Calculated properties

gaseous ReCp(CO)2(PEt3) by PBE0-D3(BJ) → dipole moment 4.96 D, HOMO energy -5.78 eV, calculated HOMO-LUMO gap 5.37 eV, zero-point energy 797.7 kJ/mol, standard entropy at 298 K 606 J/(mol K), harmonic wavenumber of the strongest infrared band 1978 cm-1
H-precovered Si0.75Ge0.25(001)-(2×1), reaction site excepted, under −1.0% epitaxial strain to match Si, reaction SiHCl3(g) → SiHCl2* + Cl* (dissociative adsorption) at the two atoms of one dimer (bare Ge and bare Ge), A = 2.36 nm² per surface cell by transition-state theory on HSE06-D3(BJ)//r²SCAN+rVV10 with a ωB97M-V cluster correction (remark: r2SCAN+rVV10 missed its lab check on barriers; one random arrangement of the alloy) → log10 of the rate of crossing the barrier in s⁻¹ (from the gas at 1 Torr, per free site, 400 °C) 0.6, log10 of the rate of crossing the barrier in s⁻¹ (from the gas at 1 Torr, per free site, 600 °C) 0.8, log10 of the rate of crossing the barrier in s⁻¹ (from the gas at 1 Torr, per free site, 800 °C) 0.9, log10 of the rate of crossing the barrier in s⁻¹ (from the gas at 1 Torr, per free site, 1000 °C) 1.0, log10 of the rate constant of crossing the barrier in s⁻¹ (from the adsorbed state, 400 °C) 8.0, log10 of the rate constant of crossing the barrier in s⁻¹ (from the adsorbed state, 600 °C) 8.8
N_O+H near the a-SiO2/a-InGaZnO4 interface (model 2), a-InGaZnO4 side of interface 1, d = 1.5 Å by DFT-HSE06 (remark: one site in one model; not checked against measurements) → binding energy (positive if bound) relative to a free H atom (charge 0 before and after) 4.67 eV, binding energy (positive if bound) relative to a free H atom (Fermi level at the CBM of amorphous InGaZnO4) 4.67 eV
bond scission of adsorbed SiH2 that gives SiH* and H* on molybdenum (110) by optB88-vdW//rev-vdW-DF2 (remark: not checked against measurements) → reaction energy (each species adsorbed separately) -0.39 eV
amorphous oxide of In and Ga in the atomic ratio 3:1, O vacancy (charge +1; the missing O was bonded to 3 In and 1 Ga; nearest metals In at 2.1 Å, In at 2.1 Å, Ga at 2.4 Å, In at 2.6 Å and In at 3.6 Å) by DFT-r2SCAN (remark: not checked against measurements; a learned potential made the glass; it may ionize in a larger cell; this form is never the stable one in HSE06) → standard deviation of the whole ESR pattern from In, Ga and H hyperfine splittings 248.8 mT, standard deviation of the whole ESR pattern from In, Ga and H hyperfine splittings (without the nucleus that adds most) 86.3 mT, participation ratio of the spin (as a share of a cell of about 180 atoms) 0.069
O diffusion toward the bulk at the Rh(111) surface, θ_O = 1.8 atoms/nm², lowest surface minimum → lowest subsurface minimum ≤ 2.15 Å deep by r²SCAN+rVV10 on rescaled rev-vdW-DF2 geometries (remark: the slab may have a lower magnetic state) → overall barrier (without zero-point energy) 3.40 eV
2H-tungsten(IV) selenide, point defect Fe_{i} by DFT-HSE06 (remark: a lower state may be missing; this method missed its lab check) → lowest stable charge 0.00 e
4H-carborundum, point defect Pt_{i}, most stable configuration of each charge state by DFT-r2SCAN (remark: not checked against measurements) → transition level above valence band (+2/+1) 0.35 eV, pressure coefficient of the transition level's height above the valence band (+2/+1) 0 meV/GPa, pressure coefficient of the transition level's depth below the conduction band (+2/+1) 2 meV/GPa
clean (110) facet of W, reaction HfCp(NMe2)3 → C11H22HfN3* + H* (by C-H scission; HfCp(NMe2)3 = (cyclopentadienyl)tris(dimethylamido)hafnium) at a full inhibitor layer of hexafluoroacetylacetone (enol) (bound by Hhfac → C5HO2F6* + ½ H2; 2.0 per nm²), 1.48 nm² periodic slab, gas held at 10 Pa by transition-state theory on optB88-vdW//r²SCAN+rVV10 (remark: not checked against measurements; a product has no bond to the surface, and might desorb; assumes that the H is carried off; with estimated vibrations) → log10 of the net rate per site in s⁻¹, ignoring competing reactions (150 °C) 1.1, log10 of the net rate per site in s⁻¹, ignoring competing reactions (250 °C) -0.5, log10 of the net rate per site in s⁻¹, ignoring competing reactions (350 °C) -1.5
polar orthorhombic (Pca21) HfO2 with Mg on 3.12% of the cation sites and compensating vacancies on 1.56% of the O sites, (111) film at +3% biaxial strain, one quasi-random Hf31MgO63 cell by r²SCAN+rVV10 → volume per cation site 34.23 Å³, mean polar displacement of the anions from their fluorite sites 0.233 Å, mean in-plane stress (positive if tensile) 9.2 GPa
bare Ru(0001), reaction TiCl4 → TiCl3* + Cl* at a full inhibitor layer of (dimethylamino)trimethylsilane (bound by SiMe3(NMe2) → SiC5H14N* + ½ H2; 1.9 per nm²), less one molecule per cell,, 1.57 nm² cell, gas at 10 Pa by transition-state theory on r²SCAN+rVV10 (remark: not checked against measurements; an unconfirmed saddle; with estimated vibrations) → Arrhenius activation energy of the reaction from the adsorbed state (250 °C) 0.59 eV, log10 of the prefactor of the reaction from the adsorbed state in s⁻¹ (250 °C) 13.1, log10 of the rate constant of the reaction from the adsorbed state in s⁻¹ (250 °C) 7.4, log10 of the reverse rate constant in s⁻¹ (250 °C) 11.1, log10 of the forward rate per site in s⁻¹, ignoring the reverse reaction (250 °C) 4.2
amorphous ZrO2 network, one N2 molecule, static structure, most stable location in one simulation box, center-to-nearest-atom distance in undisturbed glass: 2.06 Å, shortest contact: N···O 2.41 Å by r²SCAN+rVV10 (remark: a learned potential made the glass; bonds of the glass change; for the intact gas, which may also react with the glass) → Bader charge of the molecule -0.12 e, bond length in the molecule 1.114 Å, largest displacement of an atom of the glass 0.63 Å, strain energy of the glass 0.57 eV
alpha-quartz silicon dioxide in P3221, no. 154, point defect Cu_{i}, net magnetization 0 μB (q = +1), 1 μB (q = 0) by DFT-r2SCAN (remark: one charge is never the lowest (negative U); one vibration describes it poorly; such values missed their lab check) → Huang Rhys factor (charge +1, from the geometry of charge 0) 130, effective phonon energy (charge +1, along the +1/0 configuration coordinate) 20 meV, effective phonon energy (charge 0, along the +1/0 configuration coordinate) 17 meV, emission width at 0 K (hole capture at charge 0) 0.61 eV
amorphous Al2O3 with 7.2 OH per 100 Å² of surface, reaction O-H* + Zr(NMe2)4 → O-Zr(NMe2)3* + HNMe2 (Zr(NMe2)4 = tetrakis(dimethylamido)zirconium), 1.11 nm² periodic slab, gas held at 10 Pa by transition-state theory on r²SCAN+rVV10 (remark: this method missed its lab check on sticking probabilities; crowded by its periodic images; one patch of a glass that a learned potential made; the slab has a lower form) → log10 of the reverse rate constant in s⁻¹ (250 °C) 5.1, log10 of the reaction probability per collision (250 °C) 0.0
reaction AlCpI* → AlI* + (Cp)* on Al/Co-terminated CoAl(110) by optB88-vdW//rev-vdW-DF2 (remark: the same calculation in rev-vdW-DF2 missed its lab check; the program warned about an electronic state) → activation barrier from the adsorbed reactant 0.53 eV
NHNH* → 2 NH* on Ir(111) by rev-vdW-DF2 → N-N distance in the transition state (breaking bond) 1.84 Å, magnitude of the transition state's imaginary frequency (rigid slab) 522 cm-1, net Bader charge on the adsorbate in the transition state -0.69 e, zero-point correction to the forward barrier -0.10 eV
breaking of the silicon-silicon bond in SiH(OH)2-SiH3 (a molecular model of silicon) by the HF2⁻ ion in water, with 3 extra explicit water molecules and 1 M etchant, via an associative route by r²SCAN-D4/SMD//B3LYP-D4 (remark: this method missed its lab check; the change with temperature is unreliable) → log10 of the Eyring rate per bond in s⁻¹ (80 °C, 1 mol/L of etchant) 4.2
reaction TiBr4* + H* → TiBr3* + HBr* on Si/Ti-terminated C54-TiSi2(131) (axes a < b < c) by RPBE//rev-vdW-DF2 (remark: this method puts whole depositions too far uphill) → reaction energy (each species adsorbed separately) 0.77 eV
benzaldehyde adsorbed on Si(100)-(2×1), with one OH and one H on each dimer, and every OH on the same side of the row, molecular adsorption, coverage 0.85 nm⁻² by ωB97M-V//r²SCAN+rVV10 (remark: not checked against measurements; at best metastable, as a reacted form is lower in r2SCAN+rVV10) → adsorption energy (negative if bound) -0.87 eV
oxygen-deficient ferroelectric o-phase Hf0.5Zr0.5O2 (Pca2_1), uncompensated, O-site vacancy fraction 1.56%, film orientation (111), biaxial strain -2%, alloy model: one Hf16Zr16O63 SQS, domain state: single, tensor axes: 1 = long axis, 3 = P direction from the fluorite reference by r²SCAN+rVV10 (remark: not checked against measurements) → piezoelectric constant d33,f of a clamped film (along its normal) -3.80 pm/V
interstitial H2O (molecular or as 2 OH) in low-density amorphous InGaZnO4 (ρ = 5.24 g/cm³), at a site beside a void where it rests at charge 0 as two hydroxyls, with O bonded to Ga at 1.89 Å, In at 2.20 Å, and O bonded to Zn at 2.11 Å, Zn at 2.12 Å, In at 2.28 Å by DFT-HSE06 (remark: a learned potential made the glass; not checked against measurements, and a related check on crystals missed; one site in one model; includes a lasting rearrangement of the glass) → energy as two hydroxyls less that as the whole molecule -0.18 eV
ZB gallium(III) arsenide, point defect Cu_{Ga}, -2 charge state, excluding phonon scattering by free carriers by HSE06 (partly with r²SCAN force constants) + T-matrix and Boltzmann transport (remark: the same calculation in r2SCAN missed its lab check on dopants that give free carriers; the defect's scattering is probably a little low; the change in the bonds probably reaches beyond the atoms calculated) → threshold defect concentration (lowering the lattice thermal conductivity at 300 K by 10%) 3.2e+19 cm⁻³, threshold defect concentration (lowering the lattice thermal conductivity at 300 K by 50%) 5.8e+20 cm⁻³
O interstitial in amorphous In-Ga-O (In:Ga = 1:1), at a site where it rests at charge 0 as a peroxide ion, with O bonded to In at 2.24 Å, In at 2.39 Å, In at 2.63 Å, and O bonded to In at 2.13 Å, In at 2.17 Å, Ga at 2.34 Å, Fermi level at the conduction band minimum, against ½O2 by DD-PBE0 (remark: a learned potential made the glass; not checked against measurements, and a related check on crystals missed; one site in one model) → formation energy (charge 0) 1.05 eV, formation energy (charge -2) -1.94 eV
gaseous RhBr(CO)⁻, doublet, anion of: bromo(carbonyl)rhodium by ωB97X-D3(BJ) → zero-point energy 0.234 eV, lowest harmonic wavenumber 62 cm-1, highest harmonic wavenumber 2014 cm-1
a-InGaZnO (In:Ga:Zn = 10:1:1), O atom (bonded to 3 In; 3.77 Å from the defect) at interstitial H (charge -1; as a hydroxyl; nearest metals In at 2.4 Å, In at 2.5 Å, In at 2.5 Å, In at 2.6 Å and In at 3.1 Å) by DFT-r2SCAN (remark: such values missed their lab check; a learned potential made the glass; it may ionize in a larger cell; metals trap two of the electrons, and in HSE06 such forms are almost never as stable as charge +1; includes a lasting rearrangement of the glass) → quadrupole coupling C_Q of ¹⁷O 3.97 MHz, field-gradient asymmetry η 0.58
(Y_Hf, V_O) defect pair at the 180° domain wall parallel to (010) in the polar orthorhombic Pca2₁ phase of HfO2, no sign change of the tetragonal order parameter at the wall, polar sheets in register, charge +1 defect at (x, y, z) = (0, 0, 0) and (-0.25, -0.25, 0.25) of the nonpolar parent cell, 3-fold O site, one such defect every 53 Å² of wall by HSE06 on r²SCAN+rVV10 geometries (remark: not checked against measurements; uncorrected for its images' field, which can attract the wall) → size of its energy difference between the two domains 0.072 eV
Ir(CH2CHCH2)3/SiH4/H2 thermal ALD process for IrSi on Si-terminated IrSi(011) (b < a < c), doses: 10 Pa for 2 s then 100 Pa for 10 s then 100 Pa for 10 s, with 5 s purges by a mean-field microkinetic model on optB88-vdW//rev-vdW-DF2 (worse than guessing on published processes) (remark: this model missed its lab check; growth from the precursor alone may be false; the model has no sink for the precursor's carbon, so any that stays limits growth; unlimited, CVD-like growth from an endless supply of gas, off the film's composition, with solid C favoured) → net Ir growth per cycle (300 °C) 7.8 atoms/nm², net Si growth per cycle (300 °C) 13 atoms/nm², net Ir growth per cycle (400 °C) 120 atoms/nm², net Si growth per cycle (400 °C) 200 atoms/nm²
hydroxylated monoclinic HfO2(-111) surface (2.3 terminal OH/nm², 2.3 bridging OH/nm²), surface Hf atom (bonded to 7 O; 1.8 Å below the adsorbate-free surface's top heavy atom) beside reacted CF3COOH (split into C2F3O2 (on Hf) and H (on O)), adsorbed at a surface density of 0.76 × 10¹⁴ per cm² by r²SCAN+rVV10 (remark: other products may be lower) → shortest bond length Hf-O 2.06 Å, longest bond length Hf-O 2.27 Å
[MoF3(OH)(H2O)2](aq), octahedral triplet, two unpaired electrons by ωB97M-V/SMD//B3LYP-D4 with 12 explicit outer waters → total intrinsic atomic orbital charge on the outer waters 0.26 e
gas-phase reaction Al(CH3CH(CH2)CH3)2(iPr-amd) → AlH(CH3CH(CH2)CH3)(iPr-amd) + CH3C(CH2)CH3, iPr-amd: N,N'-diisopropylacetamidinate by transition-state theory on PBE0-D3(BJ) with Lindemann falloff (remark: the same calculation in ωB97M-V missed its lab check on main-group rates) → log10 of the rate constant in s⁻¹ (300 °C, in 100 Pa of N2) -3.9
gas-phase reaction Zr(GeH3)(NMe2)3 → Zr(NMe2)3 + GeH3 by ωB97M(2)//PBE0-D3(BJ) (remark: not checked against measurements) → bond dissociation enthalpy at 298 K 286.4 kJ/mol
gaseous Zn(CH2Ph)Cl, name: (benzyl)chlorozinc by PBE0-D3(BJ)//ωB97X-D3(BJ) → vertical ionization energy 8.38 eV